Calculated properties

ZnSiN2 (R3m), +1% biaxial strain in the (0001) plane by MACE-MPA-0 (machine-learned potential) -> E_strain 2.447 meV/atom, average of the two in-plane principal stresses (tension taken as positive) 3.555 GPa